Computed values

thermal (non-plasma) ALD of NiSi on Ni/Si-terminated NiSi(010), b < a < c, using Ni(Me-amd)2 and then Si$_{2}$H$_{6}$, doses: 10 Pa for 2 s then 100 Pa for 10 s, with 5 s purges, Me-amd: N,N'-dimethylacetamidinate
functional: a mean-field microkinetic model on RPBE//rev-vdW-DF2 (worse than guessing on published processes)
remark: this model missed its lab check; may include a sideways shift of the top layer, which this method favours; growth from the precursor alone may be false; the precursor already loosens a ligand as it lands; the model has no sink for the precursor's carbon, so any that stays limits growth; saturation is unsure, as dense layers rebuild the surface; unlimited, CVD-like growth from an endless supply of gas, with solid C favoured; not yet steady
net Ni growth per cycle at 200 °C: 0.33 atoms/nm²
net Si growth per cycle at 200 °C: 0.34 atoms/nm²